DFT results

1. CoFe$_{6}$Ni in R$\bar{3}$m, neutral Ni-on-Fe antisite (next to 3 Co, 4 Fe and 1 Ni), 32-atom host supercell: r²SCAN+rVV10 electronic density of states near the Fermi level (within about 0.4 eV) 0.546 states/eV per atom, spin polarization P close to the Fermi level -48.53 %, cell spin magnetic moment 74.42 Bohr magnetons, largest atomic spin magnetic moment 3.011 Bohr magnetons
2. W5Ag2 in C2/m: r²SCAN minimum interatomic distance 2.663 Å
3. InPd$_{4}$Sr in F$\bar{4}$3m, neutral Pd-on-In antisite, 24-atom simulation cell, with respect to the elemental phases: HSE (remark: doubtful: it includes the strain energy of another functional's geometry) ΔE$_{f}$ 1.36 eV
4. RhPtCu2 in R3m, (11-20) surface, 5.3 Å film: GGA-PBEsol surface energy 2.29 J/m²
5. Ba$_{4}$Ge$_{4}$Mg$_{3}$Zn in Imm2: r²SCAN+D3(BJ)-ATM electronic density of states near the Fermi level (within about 0.4 eV) 0.190 states/eV per atom
6. ZrIrP in P-62m: GGA-PBEsol elastic constant C$_{33}$ 307.1 GPa, elastic constant C$_{44}$ 69.00 GPa, Poisson's ratio (Voigt–Reuss–Hill average) 0.346, longitudinal wave speed c$_{L}$ in a polycrystal 5.436 km/s, transverse elastic wave velocity in the polycrystal 2.634 km/s, Debye temperature from elastic constants 356.0 K
7. Cu$_{2}$Ni$_{7}$ (10$\bar{1}$0) surface in P$\bar{6}$2m, 17.6-Å-thick slab: BEEF-vdW magnetic moment per atom 0.43 Bohr magnetons per atom
8. Pt$_{2}$Th (001) surface in I4/mmm, 14.3-Å-thick slab: PET-MAD-S 1.6 (machine-learned potential) surface energy 1.16 J/m²
9. TiIrZn2 in P21/m: LDA electronic density of states near the Fermi level (within about 0.2 eV) 0.424 states/eV per atom
10. RbErO2 in R-3m, (11-20) surface, 6.9 Å film: GGA-PBEsol surface energy 0.90 J/m²
11. Pd$_{4}$RhTi$_{5}$ in P4/mmm: rVV10 (remark: doubtful: it includes the strain energy of another functional's geometry) heat of formation -0.53 eV per atom
12. Na2SnF6 in P42/mnm, neutral F interstitial, 36-atom cell, from the pure elements: HSE (remark: doubtful: it includes the strain energy of another functional's geometry) ΔE$_{f}$ 0.97 eV
13. Ba2BiTaO6 in R-3, Li substituting for Ta, 1 in 4: AK13 cell spin magnetic moment 1.926 Bohr magnetons, largest atomic spin magnetic moment 0.200 Bohr magnetons
14. rutile O$_{2}$V (101) surface in P4$_{2}$/mnm, 9.5-Å-thick slab: GGA-PBEsol surface energy 1.01 J/m²
15. Al$_{2}$CuNi$_{2}$ (11$\bar{2}$0) surface in R3m, 9.3-Å-thick slab: EAM (force field) surface energy 1.46 J/m²
16. Al$_{9}$TaTi$_{2}$ (100) surface in C2/m, 13.7-Å-thick slab: r²SCAN average distance from each atom to its closest neighbor 2.683 Å, z$_{max}$ − z$_{min}$ of the slab's atomic positions 11.77 Å, minimum interatomic distance 2.633 Å